First-principles data

Q: What does rev-vdW-DF2 give for Sc(N(CH3)2)3 adsorbed on Al/Sc-terminated Al3Sc(111) precovered with 10.3 Sc per nm² (2.03 nm² cell)?
A: The minimum Sc(ads)-Sc(surf) bond distance is 3.00 angstrom, the smallest bond length between N of the adsorbate and Sc of the surface is 2.19 angstrom, the d(Sc–N) in the adsorbate is 2.23 angstrom and the d(C–N) in the adsorbate is 1.47 angstrom.